First-principles data

Formula; Space group; Case; Method; Result
chalcopyrite ZGP; I-42d, no. 122; -1% biaxial strain in the (110) plane; SevenNet-0 (machine-learned potential); "energy relative to the unstrained structure 1.311 meV per atom; average in-plane normal stress (+ tensile, − compressive) -1.028 GPa"
WMoS4; P-6m2, no. 187; +4.5% biaxial strain in the (0001) plane; r2SCAN+rVV10; "energy relative to the unstrained structure 62.59 meV per atom; average in-plane normal stress (+ tensile, − compressive) 11.56 GPa"
InScAl3N5; R3m, no. 160; +2.4% uniaxial strain along [0001], other dimensions held; r²SCAN; "energy relative to the unstrained structure 8.111 meV per atom; axial stress under uniaxial loading (tensile positive) 8.745 GPa"
K2HfTeO6; Fm-3m, no. 225; -1.2% uniaxial strain along [001]; PBEsol; "energy relative to the unstrained structure 2.152 meV per atom; axial stress under uniaxial loading (tensile positive) -4.560 GPa"
Nb2Pd3; Immm, no. 71; -1.5% uniaxial strain along [010]; MACE-MPA-0 (machine-learned potential); "energy relative to the unstrained structure 1.643 meV per atom; axial stress under uniaxial loading (tensile positive) -2.132 GPa"
TiPd7; Fm-3m; +3% biaxial strain in the (001) plane, other dimensions held; EAM (force field); "energy relative to the unstrained structure 26.35 meV per atom; average in-plane normal stress (+ tensile, − compressive) 8.526 GPa"
BeZn3S4; P-43m, no. 215; +0.8% uniaxial strain along [001]; PET-OMat-S (machine-learned potential); "energy relative to the unstrained structure 0.299 meV per atom; axial stress under uniaxial loading (tensile positive) 0.605 GPa"
Cs2K2Mg4SbAs3; I4mm, no. 107; -0.75% biaxial strain in the (001) plane; optB88-vdW; "energy relative to the unstrained structure 0.575 meV per atom; average in-plane normal stress (+ tensile, − compressive) -0.396 GPa"
Ba3Sc2Cu2O5S2; I4/mmm, no. 139; -0.75% uniaxial strain along [001]; r2SCAN+D3(BJ)-ATM; "energy relative to the unstrained structure 0.213 meV per atom; axial stress under uniaxial loading (tensile positive) -0.562 GPa"
gamma-Si3N4; Fd-3m; +3% uniaxial strain along [111]; PBEsol; "energy relative to the unstrained structure 16.26 meV per atom; axial stress under uniaxial loading (tensile positive) 20.84 GPa"
RbKPdBr4; Pmmm; +2.25% shear strain between [001] and [100]; PBEsol; "energy relative to the unstrained structure 0.357 meV per atom; τ 0.146 GPa"
NiAs-type BaO; P63/mmc; -2% biaxial strain in the (10-10) plane; vdW-DF2; "energy relative to the unstrained structure 7.436 meV per atom; average in-plane normal stress (+ tensile, − compressive) -2.625 GPa"
Ga3AlP2Sb2; Cmm2, no. 35; +4.5% uniaxial strain along [001]; r2SCAN+rVV10; "energy relative to the unstrained structure 12.51 meV per atom; axial stress under uniaxial loading (tensile positive) 3.830 GPa"
SrAl2C2; P-3m1, no. 164; +2.4% biaxial strain in the (0001) plane, other dimensions held; WC; "energy relative to the unstrained structure 15.01 meV per atom; average in-plane normal stress (+ tensile, − compressive) 6.649 GPa"
B3 magnesium selenide; -; +2.4% shear strain between [001] and [110]; PBEsol; "energy relative to the unstrained structure 1.044 meV per atom; τ 0.535 GPa"
CoSi; Pnma; +1% uniaxial strain along [010], other dimensions held; SevenNet-0 (machine-learned potential); "energy relative to the unstrained structure 0.760 meV per atom; axial stress under uniaxial loading (tensile positive) 2.051 GPa"